With r2SCAN, we obtain for a neutral Al antisite on the Ir site (AlIr) (11-fold site) in Al4Ir3 in R-3m, No. 166 (28 atoms per supercell) a density of states within about 0.4 eV of the Fermi energy of 0.269 states/eV per atom. Calculations on a Cr substitutional on Zr (CrZr) in cubic NZr (dopant: Cr, 12.5%) with PBEsol yield a density of states within about 0.4 eV of the Fermi energy of 0.421 states/eV per atom, a spin polarization near EF of 0.98 %, a net μ_spin per cell of 1.16 Bohr magnetons and a largest single-site spin moment (m_max) of 1.537 Bohr magnetons. Calculations on Bi3S6Si in Cmc21, No. 36 with PBEsol yield a density of states within about 0.4 eV of the Fermi energy of 0.341 states/eV per atom. With HSE12s, we obtain for a Sb substitutional on Nb (SbNb) in cubic perovskite BaNbO3 in Pm-3m, No. 221 (1 out of 8) (remark: doubtful: the k-mesh, or the interpolation on it, may be too coarse) a density of states within about 0.4 eV of the Fermi energy of 0.243 states/eV per atom. Calculations on Ti2V3W in R-3m, No. 166 with HSE12s (remark: doubtful: it relaxed to a cell whose proportions differ from the given one's by over 8%) yield a density of states within about 0.4 eV of the Fermi energy of 1.461 states/eV per atom. With HSE06, we obtain for Mn substituting for Au in Co2AuS4 in I41/amd (1 in 4) a density of states within about 0.4 eV of the Fermi energy of 0.250 states/eV per atom, a spin polarization near EF of 10.84 %, a net μ_spin per cell of 4.194 Bohr magnetons and a largest single-site spin moment (m_max) of 4.218 Bohr magnetons. With HSE06, we obtain for Ni2Pt3Y in P6/mmm, No. 191 a density of states within about 0.4 eV of the Fermi energy of 0.608 states/eV per atom. With r2SCAN+D3(BJ), we obtain for a Hf substitutional on vanadium (Hf(V)) (site 1 of 2) in Se8SnV2Zr in P2/m, No. 10 (1 out of 4) a density of states within about 0.4 eV of the Fermi energy of 0.414 states/eV per atom, a spin polarization near EF of 58.55 %, a net μ_spin per cell of 3.073 Bohr magnetons and a largest single-site spin moment (m_max) of 1.584 Bohr magnetons.